DFT results

C-type yttria, Ge_{i} center, lowest-energy state along the hop path by r²SCAN (remark: not checked against measurements) → lowest of the three principal elastic dipole components, charge +4, Fermi level pinned to the VBM (positive = lattice dilation) 19.1 eV, middle eigenvalue of the elastic dipole tensor, charge state +4, E_F at the valence band maximum (positive for lattice expansion) 20.8 eV, largest eigenvalue of the defect force-dipole tensor at charge +4, with the Fermi level at the valence band edge (positive when the defect expands the lattice) 24.0 eV